r2SCAN predicts that an O atom (bonded to 2 In and 2 Zn; 3.63 Å from the defect) at an O vacancy (charge +2; the missing O was bonded to 1 In and 3 Zn; nearest metals Zn at 1.9 Å, Zn at 2.1 Å, In at 2.6 Å, Zn at 2.9 Å and Ga at 3.3 Å) in a-InGaZnO<sub>4</sub> obtained at a quenching rate of 270 K ps⁻¹ (remark: not checked against measurements; a learned potential made the glass; includes a lasting rearrangement of the glass; without the cell's charged background, about 0.2 eV higher per unit of positive charge; with the core hole its sign may differ) has an initial-state ΔBE(O 1s) vs. the O mean in the defect-free film of -0.80 eV and an O 1s binding energy shift in the initial-state approximation, relative to the same atom without the defect of -0.27 eV.